Computed values

According to DFT-PBEsol, TiAg<sub>3</sub>Zn<sub>12</sub> intermetallic [P4/mmm] has a bulk modulus B of 106 GPa.

At the DFT-PBEsol level, antifluorite dipotassium polonide shows a bulk modulus B of 13 GPa.

At the MACE-MPA-0 (machine-learned potential) level, CoNiCu<sub>2</sub> intermetallic [P-6m2] shows a bulk modulus B of 156 GPa.

According to PET-OMat-S+D3(BJ) (machine-learned potential), ZnCd<sub>4</sub>Se<sub>2</sub>Te<sub>3</sub> [R3m] has a bulk modulus B of 44 GPa.

According to SevenNet-l3i5 (machine-learned potential), BaVSn<sub>2</sub>F<sub>8</sub> (barium vanadium tin fluoride) [P-1] has a bulk modulus B of 24 GPa.

According to DFT-HSE06, Ca<sub>4</sub>Cu intermetallic [P-42<sub>1</sub>c] has a bulk modulus B of 21 GPa.

According to PET-OMat-S+D3(BJ) (machine-learned potential), Al<sub>5</sub>GaSe<sub>6</sub> (aluminum gallium selenide) [Cm] has a bulk modulus B of 28 GPa.

According to rVV10, In<sub>8</sub>Te<sub>2</sub>Se<sub>3</sub>S<sub>3</sub> [Cm] has a bulk modulus B of 27 GPa.

At the DFT-HSE06 level, diniobium pentoxide (Nb<sub>2</sub>O<sub>5</sub>) [C2/m] (remark: doubtful: a label or description may not fit the structure that was computed) shows a bulk modulus B of 66 GPa.

According to PET-OMat-S (machine-learned potential), Ca<sub>2</sub>Zn<sub>7</sub>Cu<sub>5</sub>Ge<sub>4</sub> (calcium zinc copper germanide) [Fmm2] has a bulk modulus B of 72 GPa.

At the PET-OMAD-S (machine-learned potential) level, Sn6Se5 [C2/m] shows a bulk modulus B of 36 GPa.

At the DFT-HSE06 level, Y<sub>9</sub>Zn<sub>2</sub>Ga intermetallic [Cmmm] shows a bulk modulus B of 49 GPa.

At the PET-OMAD-S (machine-learned potential) level, SnCd<sub>2</sub>Se<sub>2</sub>S<sub>2</sub> [P1] shows a bulk modulus B of 29 GPa.

According to DFT-HSE06, ZnPb<sub>3</sub>Se<sub>4</sub> (zinc lead selenide) [Pm-3m] has a bulk modulus B of 53 GPa.

According to DFT-PBEsol, Hf<sub>5</sub>Ru<sub>4</sub>Ni intermetallic [P4/mmm] has a bulk modulus B of 200 GPa.

According to DFT-PBEsol, SrPtSn3 [Fmm2] has a bulk modulus B of 71 GPa.

According to SevenNet-0+D3(BJ) (machine-learned potential), AlIn<sub>4</sub>AsSb<sub>4</sub> [Imm2] has a bulk modulus B of 45 GPa.

According to MACE-MPA-0 (machine-learned potential), Sc8Se5S [Immm] has a bulk modulus B of 66 GPa.

According to DFT-PBEsol, V<sub>3</sub>Cu intermetallic [Cmmm] has a bulk modulus B of 189 GPa.

According to MACE-MPA-0+D3(BJ) (machine-learned potential), Mo<sub>3</sub>S<sub>2</sub>Se<sub>4</sub> [Cm] has a bulk modulus B of 74 GPa.

According to PET-OMat-S (machine-learned potential), MoPtPdNi intermetallic [P4mm] has a bulk modulus B of 209 GPa.

At the SevenNet-0 (machine-learned potential) level, YSc<sub>2</sub>S<sub>3</sub> (yttrium scandium sulfide) [P-3m1] shows a bulk modulus B of 91 GPa.

At the PET-OMAD-S (machine-learned potential) level, Al<sub>2</sub>Ga<sub>2</sub>S<sub>2</sub>TeSe<sub>3</sub> [P1] shows a bulk modulus B of 30 GPa.

At the PET-OMat-S (machine-learned potential) level, Fe<sub>2</sub>Co<sub>3</sub>Ni<sub>2</sub> intermetallic [R3m] shows a bulk modulus B of 161 GPa.